Relaxed structures from a DFT study of Rh on Si's site at the perfect 60° dislocation in Si (Fd-3m)

They can include metastable forms and reference structures, such as a clean host or a free molecule. Learned potentials proposed many of the starting structures, and made any amorphous part.

The defect in the dipole's cell (RhSi575, net moment 1 μB), relaxed in r2SCAN:
576
Lattice="18.2425 -18.9558 -1.0481 21.6862 18.9558 0.6063 0 0 15.3992" pbc="T T T"
Si 23.833 -0.388 -0.194
Si 25.973 0.465 -0.202
Si 17.626 -2.763 -0.064
Si 19.816 -16.203 0.017
Si 22.103 -15.402 0.027
Si 22.265 -5.916 0.047
Si 15.476 -3.601 0.006
Si 22.113 -3.551 -0.04
Si 24.319 -2.72 -0.023
Si 15.463 -15.43 0.082
Si 15.631 -13.078 0.144
Si 22.273 -13.032 0.074
Si 24.547 -12.267 0.113
Si 17.84 -12.25 0.095
Si 17.892 -9.889 0.11
Si 24.595 -9.871 0.108
Si 20.103 -9.081 0.083
Si 13.495 -6.842 0.148
Si 20.054 -6.717 0.05
Si 26.844 -6.641 0.117
Si 15.638 -5.955 0.088
Si 29.084 -3.306 0.134
Si 11.297 -3.179 0.144
Si 13.531 -9.163 0.18
Si 26.849 -9.069 0.165
Si 29.093 -5.758 0.181
Si 11.331 -9.907 0.346
Si 10.889 -0.931 0.332
Si 31.497 -2.64 0.371
Si 9.127 -6.145 0.485
Si 38.777 -0.426 0.526
Si 6.913 -6.789 0.606
Si 9.142 -3.859 0.59
Si 32.036 -0.306 0.582
Si 34.383 0.434 0.575
Si 4.987 -2.751 0.759
Rh 29.464 0.585 0.826
Si 34.916 2.752 0.754
Si 30.786 3.771 0.918
Si 33.008 6.736 0.889
Si 5.428 -0.414 0.974
Si 7.704 0.308 1.042
Si 1.132 0.41 0.982
Si 30.792 6.074 1.009
Si 8.397 2.619 1.135
Si 28.599 9.861 1.141
Si 28.737 2.752 1.202
Si 10.84 3.29 1.34
Si 10.84 5.745 1.294
Si 26.459 6.781 1.317
Si 13.086 9.062 1.313
Si 26.409 9.107 1.297
Si 24.304 13.057 1.349
Si 17.678 5.912 1.427
Si 24.306 5.924 1.381
Si 13.094 6.636 1.356
Si 19.89 6.707 1.423
Si 19.838 9.071 1.398
Si 15.343 9.862 1.374
Si 22.05 9.873 1.372
Si 22.096 12.233 1.397
Si 15.389 12.257 1.378
Si 17.662 13.021 1.418
Si 24.455 15.411 1.423
Si 15.622 2.725 1.489
Si 22.319 2.749 1.522
Si 17.831 3.546 1.505
Si 24.476 3.572 1.453
Si 17.823 15.391 1.474
Si 20.11 16.186 1.483
Si 13.974 -0.459 1.672
Si 20.543 -0.41 1.717
Si 27.428 -0.096 1.653
Si 16.113 0.387 1.657
Si 22.72 0.408 1.715
Si 18.76 -3.565 1.876
Si 25.586 -3.425 1.929
Si 14.375 -2.81 1.925
Si 20.944 -2.756 1.862
Si 16.513 -16.236 1.98
Si 18.753 -15.397 1.952
Si 18.932 -13.035 2.008
Si 21.172 -12.229 2
Si 21.229 -9.857 2.007
Si 16.799 -9.093 2.04
Si 23.47 -9.058 2.022
Si 16.741 -6.741 2.013
Si 23.442 -6.669 1.982
Si 18.925 -5.924 1.966
Si 25.682 -5.832 2.016
Si 12.362 -3.909 2.048
Si 27.85 -2.493 1.986
Si 14.58 -12.254 2.079
Si 14.615 -9.92 2.102
Si 27.975 -9.916 2.109
Si 30.229 -6.614 2.134
Si 12.433 -6.193 2.125
Si 32.518 -5.876 2.25
Si 10.235 -9.174 2.307
Si 32.631 -3.488 2.297
Si 10.228 -6.871 2.368
Si 34.976 -2.757 2.357
Si 8.122 -2.953 2.55
Si 35.459 -0.42 2.454
Si 37.743 0.385 2.462
Si 31.117 0.732 2.537
Si 5.864 -5.967 2.553
Si 5.935 -3.64 2.652
Si 33.963 3.628 2.715
Si 10.842 -0.899 2.777
Si 31.763 2.958 2.827
Si 34.062 5.954 2.793
Si 2.179 -0.401 2.905
Si 4.469 0.404 2.942
Si 8.563 -0.671 2.962
Si 4.948 2.742 2.998
Si 29.721 6.81 2.973
Si 29.697 9.115 3.034
Si 7.296 3.466 3.062
Si 7.419 5.858 3.093
Si 27.726 3.558 3.216
Si 27.594 5.924 3.173
Si 9.708 6.602 3.196
Si 11.963 9.907 3.219
Si 25.318 9.915 3.214
Si 12.147 2.624 3.319
Si 14.285 5.878 3.301
Si 16.52 6.692 3.339
Si 23.198 6.721 3.303
Si 16.482 9.072 3.308
Si 23.141 9.075 3.287
Si 18.721 9.859 3.323
Si 18.771 12.228 3.339
Si 25.348 12.246 3.257
Si 21.012 13.027 3.332
Si 18.996 2.749 3.449
Si 25.582 2.786 3.395
Si 14.395 3.494 3.378
Si 21.181 3.557 3.427
Si 21.011 5.915 3.351
Si 21.184 15.388 3.396
Si 23.429 16.216 3.375
Si 12.688 0.305 3.5
Si 17.223 -0.422 3.624
Si 23.982 -0.378 3.635
Si 19.387 0.402 3.611
Si 26.177 0.486 3.601
Si 22.121 -3.543 3.805
Si 17.637 -2.764 3.791
Si 24.339 -2.725 3.822
Si 19.816 -16.199 3.867
Si 15.48 -15.427 3.922
Si 22.1 -15.394 3.874
Si 22.273 -13.026 3.922
Si 17.846 -12.247 3.942
Si 20.106 -9.078 3.93
Si 20.058 -6.713 3.894
Si 15.642 -5.954 3.943
Si 22.272 -5.911 3.892
Si 15.49 -3.6 3.85
Si 11.218 -3.001 3.857
Si 15.637 -13.072 3.983
Si 24.546 -12.261 3.958
Si 17.894 -9.886 3.957
Si 24.597 -9.865 3.954
Si 26.852 -9.062 4.011
Si 26.849 -6.631 3.963
Si 29.098 -5.74 4.026
Si 29.104 -3.281 3.973
Si 13.546 -9.178 4.059
Si 13.514 -6.869 4.052
Si 11.34 -9.899 4.204
Si 31.527 -2.639 4.222
Si 9.135 -6.103 4.32
Si 32.141 -0.321 4.32
Si 6.922 -6.765 4.444
Si 9.133 -3.803 4.413
Si 38.784 -0.43 4.376
Si 34.451 0.413 4.389
Si 5.011 -2.751 4.624
Si 34.944 2.741 4.592
Si 1.118 0.415 4.824
Si 30.798 3.811 4.804
Si 33.018 6.751 4.751
Si 5.526 -0.425 4.864
Si 30.802 6.102 4.878
Si 7.872 0.288 4.979
Si 8.429 2.625 4.995
Si 28.603 9.88 4.979
Si 10.847 5.75 5.148
Si 26.46 6.787 5.069
Si 26.412 9.113 5.096
Si 10.855 3.299 5.198
Si 24.307 5.935 5.219
Si 13.098 6.638 5.207
Si 13.089 9.064 5.164
Si 19.837 9.072 5.248
Si 15.345 9.862 5.225
Si 22.05 9.874 5.219
Si 22.097 12.235 5.247
Si 15.391 12.256 5.23
Si 24.309 13.056 5.205
Si 15.611 2.726 5.335
Si 28.719 2.946 5.267
Si 24.459 3.585 5.299
Si 17.674 5.909 5.277
Si 19.888 6.706 5.272
Si 17.664 13.018 5.267
Si 17.828 15.385 5.323
Si 24.469 15.412 5.284
Si 20.11 16.184 5.331
Si 22.312 2.752 5.36
Si 17.826 3.541 5.353
Si 13.841 -0.502 5.494
Si 20.573 -0.408 5.534
Si 16.008 0.377 5.49
Si 22.746 0.412 5.509
Si 27.267 -0.313 5.643
Si 18.767 -3.566 5.728
Si 20.951 -2.756 5.708
Si 16.515 -16.233 5.831
Si 18.755 -15.402 5.807
Si 23.421 -6.699 5.832
Si 18.935 -5.925 5.815
Si 12.291 -3.736 5.811
Si 25.549 -3.499 5.784
Si 14.378 -2.81 5.762
Si 27.797 -2.63 5.848
Si 18.929 -13.04 5.859
Si 14.599 -12.271 5.932
Si 21.168 -12.238 5.851
Si 21.22 -9.869 5.857
Si 16.805 -9.092 5.89
Si 23.459 -9.079 5.872
Si 16.751 -6.737 5.862
Si 12.387 -6.061 5.941
Si 25.656 -5.882 5.869
Si 14.634 -9.945 5.96
Si 27.975 -9.91 5.957
Si 30.231 -6.605 5.982
Si 32.522 -5.874 6.103
Si 32.647 -3.486 6.149
Si 10.24 -9.142 6.151
Si 10.221 -6.84 6.209
Si 34.99 -2.759 6.21
Si 35.486 -0.427 6.301
Si 37.761 0.384 6.317
Si 31.397 0.652 6.296
Si 5.882 -5.963 6.406
Si 8.183 -2.954 6.422
Si 29.113 0.873 6.401
Si 5.979 -3.632 6.514
Si 34.006 3.632 6.554
Si 34.079 5.957 6.642
Si 2.153 -0.399 6.739
Si 31.821 2.943 6.653
Si 4.426 0.415 6.753
Si 4.946 2.747 6.84
Si 29.706 6.858 6.823
Si 8.761 -0.728 6.92
Si 7.295 3.48 6.902
Si 7.418 5.869 6.938
Si 29.7 9.155 6.881
Si 27.506 6.157 7.029
Si 9.707 6.609 7.043
Si 27.573 3.874 7.068
Si 23.204 6.729 7.148
Si 23.145 9.081 7.135
Si 11.964 9.913 7.067
Si 25.336 9.887 7.054
Si 25.366 12.229 7.101
Si 12.151 2.594 7.178
Si 25.556 2.791 7.23
Si 14.393 3.485 7.231
Si 14.283 5.871 7.154
Si 21.018 5.915 7.197
Si 16.518 6.688 7.19
Si 16.48 9.069 7.159
Si 18.719 9.858 7.173
Si 18.769 12.227 7.191
Si 21.009 13.025 7.183
Si 21.175 15.386 7.246
Si 23.414 16.216 7.22
Si 18.996 2.748 7.295
Si 21.181 3.554 7.274
Si 17.224 -0.417 7.432
Si 12.749 0.279 7.423
Si 19.402 0.401 7.429
Si 23.826 -0.4 7.49
Si 25.966 0.443 7.466
Si 17.629 -2.759 7.632
Si 19.823 -16.204 7.721
Si 22.107 -15.403 7.728
Si 20.051 -6.72 7.748
Si 22.263 -5.922 7.744
Si 15.479 -3.595 7.704
Si 22.109 -3.557 7.657
Si 24.317 -2.736 7.67
Si 15.483 -15.431 7.779
Si 15.64 -13.079 7.843
Si 22.274 -13.033 7.774
Si 24.548 -12.269 7.812
Si 17.845 -12.249 7.794
Si 17.893 -9.889 7.809
Si 24.595 -9.873 7.807
Si 20.103 -9.083 7.782
Si 13.502 -6.829 7.847
Si 26.844 -6.644 7.817
Si 15.644 -5.948 7.786
Si 29.095 -3.301 7.835
Si 11.297 -3.176 7.843
Si 13.543 -9.147 7.878
Si 26.851 -9.071 7.864
Si 29.097 -5.754 7.884
Si 11.343 -9.876 8.046
Si 10.887 -0.928 8.031
Si 31.535 -2.632 8.068
Si 9.127 -6.14 8.184
Si 38.788 -0.429 8.244
Si 32.225 -0.325 8.219
Si 6.912 -6.78 8.305
Si 9.142 -3.855 8.289
Si 34.498 0.399 8.253
Si 34.951 2.735 8.444
Si 4.986 -2.753 8.459
Si 30.798 3.847 8.602
Si 33.027 6.775 8.586
Si 5.422 -0.415 8.675
Si 7.7 0.308 8.742
Si 1.139 0.408 8.692
Si 30.813 6.133 8.703
Si 8.395 2.618 8.834
Si 28.595 9.872 8.841
Si 29.041 0.914 8.851
Si 28.636 3.165 8.976
Si 10.84 3.29 9.039
Si 10.84 5.745 8.993
Si 26.43 6.826 8.996
Si 13.087 9.063 9.012
Si 26.395 9.139 8.988
Si 24.308 13.048 9.044
Si 24.446 3.584 9.143
Si 17.68 5.913 9.125
Si 24.292 5.937 9.076
Si 13.094 6.636 9.055
Si 19.893 6.709 9.119
Si 19.839 9.073 9.096
Si 15.345 9.86 9.077
Si 22.052 9.876 9.069
Si 22.096 12.235 9.096
Si 15.391 12.254 9.083
Si 17.665 13.019 9.122
Si 24.455 15.405 9.121
Si 15.624 2.726 9.187
Si 22.299 2.75 9.217
Si 17.832 3.547 9.202
Si 17.829 15.387 9.182
Si 20.114 16.184 9.189
Si 13.977 -0.456 9.369
Si 20.527 -0.413 9.405
Si 27.172 -0.294 9.423
Si 16.118 0.389 9.352
Si 22.698 0.407 9.398
Si 18.756 -3.567 9.574
Si 25.539 -3.495 9.632
Si 14.378 -2.806 9.624
Si 20.939 -2.759 9.558
Si 16.519 -16.239 9.683
Si 18.756 -15.401 9.655
Si 18.929 -13.04 9.709
Si 21.168 -12.238 9.7
Si 21.22 -9.869 9.707
Si 16.797 -9.096 9.739
Si 23.458 -9.079 9.721
Si 16.739 -6.743 9.712
Si 23.42 -6.699 9.682
Si 18.923 -5.927 9.665
Si 25.653 -5.881 9.717
Si 12.364 -3.904 9.747
Si 27.779 -2.605 9.689
Si 14.578 -12.26 9.774
Si 14.613 -9.923 9.799
Si 27.973 -9.92 9.809
Si 30.227 -6.618 9.835
Si 12.437 -6.186 9.824
Si 10.238 -9.159 10.008
Si 32.515 -5.879 9.955
Si 32.629 -3.49 10.002
Si 31.137 0.715 10.023
Si 10.231 -6.86 10.069
Si 34.975 -2.76 10.066
Si 35.465 -0.427 10.184
Si 37.745 0.382 10.185
Si 5.864 -5.967 10.256
Si 8.122 -2.953 10.25
Si 5.936 -3.64 10.353
Si 33.955 3.617 10.38
Si 10.843 -0.897 10.477
Si 31.751 2.941 10.472
Si 34.058 5.948 10.481
Si 2.177 -0.405 10.616
Si 4.468 0.402 10.647
Si 8.564 -0.67 10.662
Si 4.948 2.74 10.702
Si 29.716 6.834 10.673
Si 29.699 9.135 10.735
Si 7.296 3.464 10.763
Si 7.418 5.856 10.794
Si 27.537 6.08 10.904
Si 9.708 6.6 10.896
Si 11.962 9.903 10.919
Si 25.316 9.916 10.925
Si 12.149 2.625 11.019
Si 27.604 3.767 10.967
Si 14.287 5.877 11.001
Si 16.523 6.69 11.04
Si 23.192 6.728 11.004
Si 16.484 9.071 11.01
Si 23.138 9.081 10.988
Si 18.723 9.858 11.025
Si 18.773 12.228 11.043
Si 25.348 12.246 10.962
Si 21.015 13.025 11.036
Si 18.991 2.749 11.15
Si 25.537 2.801 11.082
Si 14.397 3.494 11.077
Si 21.174 3.558 11.13
Si 21.008 5.916 11.052
Si 21.185 15.387 11.103
Si 23.43 16.21 11.078
Si 12.691 0.305 11.198
Si 17.222 -0.422 11.322
Si 23.886 -0.391 11.345
Si 19.386 0.402 11.31
Si 26.039 0.486 11.324
Si 22.104 -3.553 11.506
Si 17.637 -2.765 11.491
Si 24.316 -2.735 11.523
Si 19.813 -16.202 11.572
Si 15.463 -15.433 11.611
Si 22.097 -15.397 11.578
Si 22.269 -13.03 11.624
Si 17.839 -12.252 11.641
Si 20.101 -9.084 11.63
Si 20.05 -6.719 11.595
Si 15.644 -5.954 11.642
Si 22.262 -5.921 11.593
Si 15.49 -3.599 11.55
Si 11.219 -2.998 11.558
Si 15.628 -13.078 11.68
Si 24.543 -12.267 11.659
Si 17.889 -9.891 11.658
Si 24.591 -9.873 11.655
Si 26.847 -9.074 11.713
Si 26.835 -6.649 11.666
Si 29.084 -5.764 11.729
Si 29.065 -3.316 11.676
Si 13.548 -9.177 11.757
Si 13.515 -6.868 11.751
Si 11.342 -9.896 11.9
Si 31.479 -2.647 11.911
Si 9.137 -6.1 12.023
Si 31.973 -0.303 11.993
Si 6.923 -6.764 12.149
Si 9.135 -3.801 12.114
Si 38.77 -0.429 12.1
Si 34.344 0.417 12.075
Si 5.013 -2.752 12.327
Si 34.92 2.734 12.271
Si 33.022 6.755 12.44
Si 1.111 0.413 12.536
Si 30.815 3.811 12.47
Si 5.53 -0.426 12.566
Si 30.809 6.103 12.561
Si 7.875 0.288 12.68
Si 8.431 2.625 12.696
Si 28.603 9.882 12.688
Si 10.847 5.749 12.848
Si 26.439 6.824 12.835
Si 26.404 9.142 12.83
Si 28.69 3.065 12.883
Si 10.856 3.298 12.898
Si 24.296 5.944 12.924
Si 13.099 6.636 12.907
Si 13.089 9.062 12.863
Si 15.345 9.861 12.927
Si 22.051 9.873 12.925
Si 15.39 12.255 12.933
Si 24.31 13.053 12.912
Si 15.611 2.725 13.036
Si 24.445 3.595 13.002
Si 17.675 5.907 12.979
Si 19.888 6.705 12.976
Si 19.838 9.07 12.95
Si 22.098 12.233 12.95
Si 17.663 13.019 12.972
Si 17.821 15.387 13.032
Si 24.472 15.409 12.988
Si 20.105 16.184 13.037
Si 22.3 2.754 13.067
Si 17.827 3.539 13.056
Si 13.843 -0.503 13.195
Si 20.552 -0.41 13.247
Si 16.009 0.376 13.192
Si 22.714 0.413 13.235
Si 27.155 -0.324 13.307
Si 18.763 -3.569 13.43
Si 20.946 -2.757 13.413
Si 16.489 -16.233 13.529
Si 18.739 -15.404 13.505
Si 23.417 -6.7 13.533
Si 18.932 -5.927 13.518
Si 12.291 -3.739 13.511
Si 25.534 -3.497 13.485
Si 14.378 -2.812 13.462
Si 27.779 -2.627 13.548
Si 18.921 -13.043 13.558
Si 14.593 -12.273 13.63
Si 21.163 -12.24 13.551
Si 21.217 -9.871 13.558
Si 16.802 -9.094 13.591
Si 23.456 -9.081 13.572
Si 16.749 -6.74 13.564
Si 12.386 -6.065 13.642
Si 25.65 -5.882 13.57
Si 14.63 -9.948 13.66
Si 27.973 -9.913 13.659
Si 30.226 -6.613 13.682
Si 32.512 -5.868 13.799
Si 32.62 -3.475 13.844
Si 10.24 -9.151 13.851
Si 10.221 -6.847 13.91
Si 34.962 -2.751 13.911
Si 28.948 0.981 13.883
Si 35.379 -0.405 14.008
Si 37.699 0.389 14.022
Si 31.259 0.713 14.024
Si 5.882 -5.964 14.11
Si 8.184 -2.954 14.123
Si 5.981 -3.633 14.216
Si 34.003 3.63 14.234
Si 31.815 2.966 14.346
Si 34.072 5.953 14.335
Si 2.16 -0.399 14.439
Si 4.431 0.415 14.453
Si 4.947 2.747 14.541
Si 29.716 6.835 14.523
Si 8.764 -0.728 14.62
Si 7.296 3.48 14.603
Si 7.417 5.868 14.639
Si 29.703 9.137 14.581
Si 9.707 6.607 14.744
Si 27.627 3.803 14.833
Si 27.53 6.106 14.755
Si 23.145 9.078 14.841
Si 11.963 9.907 14.768
Si 25.333 9.895 14.782
Si 25.365 12.235 14.816
Si 12.15 2.593 14.878
Si 25.564 2.796 14.912
Si 14.392 3.484 14.932
Si 14.283 5.869 14.854
Si 21.017 5.913 14.904
Si 16.517 6.686 14.891
Si 23.204 6.725 14.861
Si 16.48 9.067 14.859
Si 18.718 9.856 14.874
Si 18.769 12.224 14.891
Si 21.009 13.023 14.884
Si 21.177 15.383 14.946
Si 23.415 16.217 14.92
Si 18.997 2.747 15.001
Si 21.182 3.554 14.985
Si 17.22 -0.42 15.14
Si 12.75 0.278 15.123
Si 19.397 0.399 15.144
